Computed values

A (001)-oriented surface of V3WCr (space group C2/m) (11.7 Å slab) was studied in hybrid DFT (HSE06), where its WF equals 3.70 eV. A (010)-oriented surface of Sr4GaBi (space group C2/c) (14.7 Å slab) was studied in DFT (r2SCAN), where its WF equals 2.54 eV. Within DFT (r2SCAN), the (010) surface of TiMo (space group Pmmn) (11.0 Å film) is found to have a WF of 3.45 eV. Within hybrid DFT (HSE06), the (0001) surface of Pt3Al2 (space group P63/mmc) (13.0 Å film) is found to have a WF of 4.85 eV. A (0001)-oriented surface of Zn4Al3 (space group P63/m) (11.5 Å slab) was studied in HSEsol, where its WF equals 4.00 eV. Within hybrid DFT (HSE06), a (010)-oriented surface of ScPd6Ga2 (space group C2/m) (9.0 Å slab) is found to have a WF of 4.43 eV. A 2D form of Ta2TiPt2Se10 (space group Cm) (2-layer stack) was studied in r²SCAN+D3(BJ), where its WF equals 5.25 eV. A 2D form of Hf2TaS4Se2 (space group C2/m) (4-layer stack) was studied in vdW-DF-cx, where its WF equals 5.28 eV. Within DFT-PBEsol, a (110)-oriented surface of AuInSn (space group F-43m) (7.0 Å slab) is found to have a WF of 4.34 eV. A (100)-oriented surface of Li4CuNBr2 (space group Immm) (5.5 Å slab) was studied in WC, where its WF equals 3.34 eV. A (101)-oriented surface of Ti2Te (space group I4/mmm) (13.0 Å slab) was studied in LDA+SOC, where its WF equals 3.11 eV. A (010)-oriented surface of Sr3In4Ge2 (space group C2/m) (9.2 Å slab) was studied in BEEF-vdW, where its WF equals 3.86 eV. A (001)-cut slab of Ir2NiGe4 (film thickness ~11 Å, plane indexed on the ordered lattice, Ru replacing the outermost Ir atoms) was studied in HISS, where its WF equals 4.31 eV. The (110) surface of ScZr4Cu (space group P4/mmm) (8.9 Å film) was studied in vdW-DF-cx, where its WF equals 2.99 eV. A neutral antimony vacancy (V(Sb)) in a sheet of MnSbTe (36-atom supercell) was studied in DFT (r2SCAN) (remark: doubtful), where its WF equals 4.81 eV. Within rev-vdW-DF2, a (100)-oriented surface of LaPtGe3 (space group P2/m) (17.0 Å slab) is found to have a WF of 3.94 eV.